{"formula": "single molybdenum adatom on ruthenium (0001) subjected to 1.5% in-plane biaxial compression", "xc": "r²SCAN+rVV10", "remark": "this method missed its lab check on metal adatoms", "adsorption energy from the free atom (negative if bound) [eV]": -4.942}
{"formula": "H-covered Ge(001)-2×1, strained by −1.5% in its plane", "case": "reaction H* + H* → H2(g) (recombinative desorption; both atoms leave one Ge atom) with both atoms from the first of two neighbouring top atoms that aren't dimerised (GeH-H and GeH-H), 2.48 nm² cell", "xc": "r²SCAN+rVV10", "remark": "not checked against measurements", "reaction energy (to the separated products) [eV]": 0.88, "reaction energy (to the adsorbed products, before desorption) [eV]": 1.04}
{"formula": "m-HfO2", "case": "ruthenium-on-hafnium substitution (Ru_Hf), lowest-energy structure taken separately for each charge", "xc": "HSE06 hybrid DFT", "remark": "not checked against measurements", "transition level above valence band (0/-1) [eV]": 2.74, "pressure coefficient of the transition level's height above the valence band (0/-1) [meV/GPa]": 14, "pressure coefficient of the transition level's depth below the conduction band (0/-1) [meV/GPa]": -14}
{"formula": "bulk solid phase of GaF3", "sg": "R-3c", "case": "etch reaction GaF3(s) + 2 HCOOH(g) → GaF(HCOO)2(g) + 2 HF(g)", "xc": "RPBE//r²SCAN+rVV10", "remark": "only r2SCAN+rVV10 has a lab check's verdict", "overall reaction energy per atom removed [eV]": 0.92}
{"formula": "a-Si3N4 surface bearing 4.3 NH2 groups and 4.3 NH groups per nm²", "case": "(cyclopentadienyl)tris(dimethylamido)hafnium adsorbed on a full inhibitor layer of trichloro(propyl)silane (bound by Si(nPr)Cl3 + H* → SiC3H7Cl2* + HCl; 2.6 per nm²), less one molecule per cell,, simulation cell cross-section 1.16 nm²", "xc": "HSE06-D3(BJ)//r²SCAN+rVV10", "remark": "not checked against measurements; one patch of a glass that a learned potential made; the slab has a lower form", "molecular adsorption energy (negative if bound) [eV]": -0.79}
{"formula": "RhH(CO)3 + H2O → RhH2(OH)(CO)3 (gas phase, oxidative addition)", "xc": "PBE0-D3(BJ)//ωB97X-D3(BJ)", "remark": "the same calculation in ωB97M-V missed its lab check on transition metals' reaction enthalpies; a species has a lower, rearranged form", "reaction enthalpy at 298 K [kJ/mol]": 89.1}
{"formula": "amorphous InGaZnO4 (cooled at 270 K/ps)", "case": "In atom (bonded to 5 O; 3.46 Å from the defect) at interstitial H (charge +1; as a hydroxyl; nearest metals Zn at 2.6 Å, Zn at 2.6 Å, Zn at 2.7 Å, In at 2.9 Å and Ga at 3.1 Å)", "xc": "HSE06 on r²SCAN geometries", "remark": "such values missed their lab check, which had only other elements; a learned potential made the glass", "quadrupole coupling C_Q of ¹¹⁵In [MHz]": 252}
{"formula": "α-cristobalite SiO2(101) slab with single (Q3) silanols at a coverage of 4.9 nm⁻²", "case": "C atom (in CH3Cl3Ta; bonded to 3 H and Ta) of the adsorbed product of the step O-TaCl4* + AlMe3 → O-TaMeCl3* + AlMe2Cl (earlier: TaCl5 binds at O-H and loses Cl as HCl), 0.61 nm⁻² coverage", "xc": "HSE06 ΔSCF on r²SCAN+rVV10 geometries", "remark": "its lab check passed, but had no case like this; the product may have lower forms", "core-level C 1s binding energy (from the vacuum level of the adsorbate-free surface, calibrated to one measured line) [eV]": 289.70}
{"formula": "amorphous InGaZnO_x (In/Ga/Zn molar ratio 4/2/3)", "case": "O atom (bonded to 2 In and 1 Ga; 3.85 Å from the defect) at an O vacancy (charge 0; the missing O was bonded to 1 In, 1 Ga and 2 Zn; nearest metals Ga at 1.7 Å, Zn at 1.9 Å, Zn at 2.0 Å, In at 2.9 Å and Ga at 3.2 Å)", "xc": "LAK on r²SCAN geometries", "remark": "such values missed their lab check; a learned potential made the glass", "quadrupole coupling C_Q of ¹⁷O [MHz]": 6.19}
{"formula": "single Hf vacancy at the mixed Al/Hf-terminated HfAl(001) surface (CrB type)", "case": "ideal, unreconstructed surface", "xc": "DFT (PBEsol)", "remark": "the same calculation in r2SCAN missed its lab check on pure metals' adatoms; its lowest form is Al vacancy plus Al on Hf's site; this ideal face wouldn't be stable in equilibrium", "migration barrier (along [100]) [eV]": 1.71, "activation energy of diffusion, formation plus migration (along [100], stoichiometric crystal at 300 °C) [eV]": 2.41, "saddle-point energy relative to the unreconstructed defect (along [100]) [eV]": 1.31}
{"formula": "individual Ni atom on the (111) surface of Cu", "xc": "DFT (PBEsol)", "remark": "the same calculation in r2SCAN+rVV10 missed its lab check on metal adatoms", "adsorption energy from the free atom (negative if bound) [eV]": -3.609}
{"formula": "first transition state in the aqueous cleavage of the Si-C bond of Si(OH)3-CH2Cl (a cluster model of a low-k film, as made or after a plasma) by HF2⁻", "case": "3 further explicit waters, etchant at 1 mol/L, associative path; at this point: Si-F forms and H transfer", "xc": "ωB97M-V/SMD//B3LYP-D4", "Si-C Wiberg bond order (bond to the leaving group)": 0.71, "intrinsic atomic orbital charge on the central Si [e]": 1.82, "intrinsic atomic orbital charge on the leaving C [e]": -0.70, "Si-F Wiberg bond order (forming bond)": 0.22}
{"formula": "diamond cubic Si", "sg": "Fd-3m", "case": "aluminum-chromium pair (Al_Si–Cr_i), charge +1, spin 2, about Cs symmetry, nucleus: Si with 3 Si at 2.34 to 2.39 Å, 1 Al at 2.47 Å and 1 Cr at 2.75 Å, 2.75 Å from the atom with the most spin", "xc": "HSE06 hybrid DFT", "net spin on the atom (in its Voronoi cell) [electrons]": 0.053, "net s spin on the atom (in its PAW sphere) [electrons]": 0.002, "net p spin on the atom (in its PAW sphere) [electrons]": 0.011, "net d spin on the atom (in its PAW sphere) [electrons]": 0.003}
{"formula": "amorphous Al2O3 surface at a coverage of 7.2 OH per nm²", "case": "Br atom (no bond to the surface; accepting 3 H bonds from O) of reacted HBr (split into Br (with no bond to the surface) and H (on O)), 0.90 nm⁻² coverage", "xc": "r²SCAN on r²SCAN+rVV10 geometries", "remark": "one small patch, and a learned potential made the glass; the surface is metastable, as it has a lower form; other products may be lower", "Bader charge of Br (ground state) [e]": -0.72, "Bader charge of Br (with the core hole, counting its charge) [e]": 0.07, "adsorbate's gain of Bader electrons with the core hole (which overstates the charge transfer)": 0.21}
{"formula": "the gas-phase dissociation nHexNH2 → CH3CH2CH2CH2CH2 + CH2NH2", "case": "parent molecule: hexylamine", "xc": "B2GP-PLYP-D3(BJ)//ωB97X-D3(BJ)", "remark": "not checked against measurements", "bond dissociation energy at 0 K [eV]": 3.36}
{"formula": "amorphous InGaZnO_x (In/Ga/Zn molar ratio 2/1/1)", "case": "O atom (neighbours Ga at 1.97 Å (which has 4 O), In at 2.19 Å (5 O), In at 2.24 Å (6 O), In at 2.34 Å (6 O)), defect-free quenched configuration #2, spectral broadening 1 eV, measured ZnO peak used as the energy calibration standard", "xc": "r²SCAN with a full core hole", "remark": "such values missed their lab check; a learned potential made the glass", "onset of the O K-edge absorption (where the cross-section reaches 0.25 Mb) [eV]": 531.54, "centroid of the O K-edge absorption (over 528 to 548 eV) [eV]": 538.20, "peak energy of the O K-edge absorption (1st of 3 peaks) [eV]": 533.9, "peak energy of the O K-edge absorption (2nd of 3 peaks) [eV]": 537.3, "peak energy of the O K-edge absorption (3rd of 3 peaks) [eV]": 544.7}
{"formula": "Mn5Si3-type Ti5Si3", "xc": "r²SCAN+rVV10//rev-vdW-DF2", "harmonic enthalpy of formation at 298 K [eV/atom]": -0.831}
{"formula": "clean Mo(110)", "case": "bis(ethylcyclopentadienyl)ruthenium adsorbed on a full inhibitor layer of bis(dimethylamino)dimethylsilane (bound by SiMe2(NMe2)2 → SiC6H17N2* + ½ H2; 2.0 per nm²), simulation cell cross-section 1.54 nm²", "xc": "r²SCAN+rVV10", "shortest distance from the molecule's H to an inhibitor's H [Å]": 2.15, "height of the precursor's Ru above the undisturbed layer's top heavy atom [Å]": 1.9, "net Bader charge of the adsorbed molecule [e]": 0.00}
{"formula": "transformation of surface-bound Ta(NH)Br5 into surface-bound Ta(HBr)NBr4 on the nitrogen-terminated (10-11) face of epsilon-TaN", "xc": "rev-vdW-DF2", "remark": "this method missed its lab check; only an estimate, as no saddle converged", "activation barrier from the adsorbed reactant [eV]": 1.16}
{"formula": "gas-phase reaction Al(CH3)3 + SiH3NHSiH3 → Al(N(SiH3)2)(CH3)2 + CH4", "case": "second reactant: a molecular model of an imide bridge; surface modeled: silicon nitride", "xc": "ωB97M-V//ωB97X-D3(BJ)", "Eckart tunneling factor at the highest transition state (100 °C)": 3.1, "Eckart tunneling factor at the highest transition state (200 °C)": 2, "Eckart tunneling factor at the highest transition state (300 °C)": 1.6, "Eckart tunneling factor at the highest transition state (400 °C)": 1.4}
{"formula": "4H-SiC", "case": "ruthenium at an interstitial site (Ru_i)", "xc": "G₀W₀@r²SCAN + r²SCAN relaxation energies", "remark": "a lower state may be missing; less sure for a partly filled d or f shell; a charge may not be stable; the host's gap may be too narrow; not converged with the cell's size; not checked against measurements", "transition level above valence band (+2/+1) [eV]": 2.20, "transition level above valence band (+1/0) [eV]": 2.25, "transition level above valence band (0/-1) [eV]": 2.31}
{"formula": "amorphous InGaZnO_x (In/Ga/Zn molar ratio 10/1/1)", "case": "In atom (bonded to 5 O; 3.09 Å from the defect) at interstitial H (charge -1; as a hydroxyl; nearest metals In at 2.6 Å, Ga at 2.7 Å, In at 2.7 Å, In at 3.1 Å and Zn at 3.2 Å)", "xc": "r2SCAN meta-GGA", "remark": "such values missed their lab check, which had only other elements; a learned potential made the glass; metals trap two of the electrons, and in HSE06 such forms are almost never as stable as charge +1; includes a lasting rearrangement of the glass", "quadrupole coupling C_Q of ¹¹⁵In [MHz]": 145, "field-gradient asymmetry η": 0.57}
{"formula": "gas-phase dissociative electron attachment e⁻ + TiCpF → TiCp⁻ + F", "xc": "CCSD(T)//ωB97X-D3(BJ)", "remark": "not checked against measurements; a ground state's spin is unsure", "thermochemical threshold energy at 0 K [eV]": 6.21}
{"formula": "cyclo-CH2CH2CH2CH2CHCH adsorbed on Ir(111)", "xc": "rev-vdW-DF2", "zero-point energy change on adsorption [eV]": -0.06, "net Bader charge on the adsorbate [e]": -0.09, "work function change on adsorption (one adsorbate per 1.03 nm²) [eV]": -1.01, "highest harmonic wavenumber of the adsorbate [cm-1]": 2971}